Crystal & Space group & System & Method & Remark & Result \\
\hline
Zn2InTaN4 & Pmn21 & (120) slab, ZnN-terminated, with In, N and ZnN beneath, from the bulk band edges & r2SCAN & - & ionization energy 5.55 eV \\
monoclinic BaSi2O5 & - & chlorine on the oxygen site, 8f (0.23, 0.01, 0.91) & r2SCAN with HSE06 band edges & - & trap level E_t − E_v (1-/1+) 4.81 eV; trap depth E_c − E_t (1-/1+) 1.76 eV \\
AgZnGaS3 & Cm & fluorine on the sulfur site, 2a (0.5, 0, 0.7) & HSE06 & - & trap level E_t − E_v (1-/1+) 1.70 eV; trap depth E_c − E_t (1-/1+) 0.23 eV \\
Mg2.833Sn0.167N2 & Ia-3 & random alloy & HSE06 & The cell didn't keep the structure that is given, since the atoms of one kind of site moved 0.27 Å together, so its values are those of a distorted form & theoretical band gap in the presence of spin-orbit coupling 1.20 eV \\
RuGe0.375Si0.625 & P213 & random substitutional alloy & r2SCAN & - & alloy mixing energy E_mix 11.5 meV atom⁻¹; regular-solution interaction parameter 0.098 eV per shared site; ρ 8.97 g/cm3; volume expansion relative to Vegard's rule 0.1 % \\
AuSbSe & Pca21 & - & HSE06 & - & theoretical energy band gap of an isolated layer 1.81 eV \\
Ba2LaNbO6 & C2/m & N on O's site, site 8j at 0.04 0.27 0.32 & DD-RSH-CAM & further charges may be stable & trap level E_t − E_v (2+/3+) 2.44 eV; trap depth E_c − E_t (2+/3+) 3.30 eV; trap level E_t − E_v (1+/2+) 2.73 eV; trap depth E_c − E_t (1+/2+) 3.01 eV; trap level E_t − E_v (1-/1+) 2.85 eV; trap depth E_c − E_t (1-/1+) 2.89 eV \\
Y2Co3Si5 & C2/c & (010) slab, Si-terminated, with Si and Y2Co2 beneath & r2SCAN & - & specific surface energy 1.49 J/m² \\